Calculated properties

the gas-phase reaction GaH2(SMe) → GaH + MeSH
functional: transition-state theory on CCSD(T)//PBE0-D3(BJ)
remark: not checked against measurements
base-10 logarithm of the high-pressure limiting rate constant (in s⁻¹) at 200 °C: -11.3
base-10 logarithm of the high-pressure limiting rate constant (in s⁻¹) at 300 °C: -7.0
base-10 logarithm of the high-pressure limiting rate constant (in s⁻¹) at 400 °C: -3.9

Ti-doped t-ZrO2 (P42/nmc, 12.5% Ti on cation sites), fully relaxed Zr28Ti4O64 supercell, one special quasi-random structure
functional: r2SCAN meta-GGA
remark: the same calculation in r2SCAN+rVV10 missed its lab check; the tetragonal cell is distorted, and is tetragonal only on average
tr(ε^S)/3 (static, relative): 52.9
lowest principal clamped static permittivity ε^S: 19.3
ε_2^S (static, ε_1^S ≤ ε_2^S ≤ ε_3^S, principal values): 68.7
largest eigenvalue of the static dielectric tensor at fixed strain: 70.6

amorphous oxide with a metal composition of In:Ga:Zn = 1:1:4, In atom (bonded to 5 O; to 6 O without the defect; 2.60 Å from the defect) at an O vacancy holding two H (charge +2; as one H on metal and a hydroxyl; the missing O was bonded to 1 In and 3 Zn; nearest metals Zn at 1.9 Å, Zn at 2.0 Å, Zn at 2.4 Å, In at 2.6 Å and Ga at 3.1 Å)
functional: LAK on r²SCAN geometries
remark: such values missed their lab check, which had only other elements; a learned potential made the glass
¹¹⁵In NQCC (C_Q): 90 MHz

wurtzite ZnO with Sr on 8.33% of the cation sites, stress-free, one quasi-random Zn44Sr4O48 cell
functional: r²SCAN+rVV10
average Bader charge per Zn atom: 1.28 e
average Bader charge per Sr atom: 1.55 e
average Bader charge per O atom: -1.30 e

amorphous Si3N4 with surface densities of 4.3 NH2 and 4.3 NH per nm², reaction [C6H4N3]* + HfCl4 → Cl* + [C6H4N3]HfCl3 at a full inhibitor layer of benzotriazole (bound by benzotriazole + NH2* → C6H4N3* + NH3; 3.4 per nm²), less one molecule per cell,, surface cell area 1.16 nm²
functional: HSE06-D3(BJ)//r²SCAN+rVV10
remark: not checked against measurements; an unconfirmed saddle; its edge-sharing tetrahedra may be unusually reactive; one patch of a glass that a learned potential made; the slab has a lower form
energy of the transition state with respect to the separated reactants: -0.81 eV
transition-state energy relative to the adsorbed state: 0.74 eV

bare Co(0001) substrate, ordered monolayer of the carboxylic acid C7H6O2 (R-COOH → RCOO* + ½ H2, R = phenyl), 3.81 molecules/nm², 2 per cell
functional: optB88-vdW on rev-vdW-DF2 geometries
remark: not checked against measurements; uncertain by about 0.2 μB
spin moment change Δm_s of the FM slab on coating: -0.1 μB per molecule

amorphous oxide with a metal composition of In:Ga:Zn = 1:3:6, In atom (bonded to 5 O; 3.77 Å from the defect) at an O vacancy holding one H (charge -1; as H on metal; the missing O was bonded to 1 Ga and 3 Zn; nearest metals Ga at 1.7 Å, Zn at 2.0 Å, Zn at 2.7 Å, Zn at 3.1 Å and Zn at 3.2 Å)
functional: LAK on r²SCAN geometries
remark: such values missed their lab check, which had only other elements; a learned potential made the glass; it may ionize in a larger cell; metals trap two of the electrons, and in HSE06 such forms are almost never as stable as charge +1
¹¹⁵In NQCC (C_Q): -176 MHz

antipolar Pbca-ZrO2 with 3.12% of the host cations replaced by gallium and 3.12% by tantalum, fully relaxed Zr30GaTaO64 supercell, one special quasi-random structure
functional: DFT (PBEsol)
remark: not checked against measurements
smallest pseudocubic lattice constant: 5.012 angstrom
intermediate pseudo-cubic cell parameter: 5.061 angstrom
longest pseudocubic lattice constant: 5.233 angstrom

amorphous MoO3 with 4.1 OH per nm² (a model of molybdenum's native oxide), acetic acid adsorbed, 1.46 nm² cell, gas at 10 Pa
functional: transition-state theory on ωB97M-V//r²SCAN+rVV10
remark: not checked against measurements; one patch of a glass that a learned potential made
log10(equilibrium coverage) of the molecularly adsorbed species at 250 °C, as a fraction of sites and with reactions neglected: -4.4

AlH(CH3)2F* → Al(CH3)2F* + H* on Al/Ir-terminated IrAl(110)
functional: RPBE//rev-vdW-DF2
remark: this method puts whole depositions too far uphill; a bond is so stretched that an adsorbate may be little more than its pieces
Δ_rE for separately adsorbed species: -0.09 eV

SiO2 (amorphous, dried, strained and exposed Si, free OH: 1.4/nm²), surface Si atom (bonded to 4 O, and to C of the adsorbate; 1.5 Å below the adsorbate-free surface's top heavy atom) beside intact adsorbed 1,3-dimethylimidazol-2-ylidene, adsorbed at an areal density of 0.69/nm²
functional: r²SCAN+rVV10
remark: one small patch, and a learned potential made the glass; the surface is metastable, as it has a lower form
shortest Si–O bond: 1.71 angstrom
longest Si–O bond: 1.77 angstrom
Si–C bond length to the adsorbate: 1.91 angstrom

tetragonal P42/nmc ZrO2 with Al and W substituting 6.25% and 3.12% of the cations, respectively, fully relaxed Zr29Al2WO64 supercell, one special quasi-random structure
functional: DFT-LDA
remark: not checked against measurements; the tetragonal cell is distorted, and is tetragonal only on average
mean electronic dielectric constant: 5.47

Si–Si bond-breaking reaction of F⁻ with Si(GeH3)2(OH)-SiH3, a cluster model for SiGe, in water, 3 additional explicit H₂O, etchant at 1 mol L⁻¹, associative reaction path
functional: ωB97M-V/SMD//B3LYP-D4
remark: this method missed its lab check
ΔG‡(25 °C, largest rise from reactants or any earlier minimum): 67.0 kJ mol⁻¹
log10(k_Eyring/s⁻¹) per bond at 25 °C with 1 mol/L etchant: 1.0
log_10 of the second-order transition-state theory rate constant per bond in M⁻¹ s⁻¹ (25 °C, dilute limit): 1.0

•Si≡O_3 centre near the Si(001)/SiO2 interface (model 2), 2.6 Å into the amorphous SiO2 from interface 1, total charge 0, reaction: among the atoms of Si• + HCl, a step that breaks H-Cl and Si-H and forms Si-H and Si-Cl
functional: r²SCAN + harmonic transition-state theory
remark: one path at one site in one model; a more direct path may be much lower; only H's modes are counted, with one too many at the saddle; no tunnelling; not checked against measurements
forward-rate isotope ratio, H over D, at T = 125 °C: 1.2
forward-rate isotope ratio, H over D, at T = 400 °C: 1.1
k_H/k_D for the reverse reaction at 125 °C: 0.6
k_H/k_D for the reverse reaction at 400 °C: 0.8

the gas-phase dissociation AlCl3(PMe3) → AlCl3 + PMe3
functional: PBE0-D3(BJ)//ωB97X-D3(BJ)
remark: not checked against measurements
bond dissociation energy at 0 K: 1.71 eV

amorphous HfO2 with 6.7 OH per nm², reaction [C2H5O]* + HfI4 → I* + [C2H5O]HfI3 at a full inhibitor layer of ethanol (bound by EtOH + OH* → C2H5O* + H2O; 5.9 per nm²), less one molecule per cell,, 1.19 nm² cell, gas at 10 Pa
functional: transition-state theory on ωB97M-V//r²SCAN+rVV10
remark: not checked against measurements; a lower path may exist; from a constrained structure, not a true saddle; one patch of a glass that a learned potential made; the top may be a constrained point on the way into the layer; with estimated vibrations
Arrhenius activation energy E_a with the adsorbed state as initial state, T = 250 °C: 0.62 eV
common logarithm of the forward reaction rate coefficient (per second, from the adsorbed state) at 250 °C: 6.1
log10 of the reaction probability per impingement at T = 250 °C: -3.8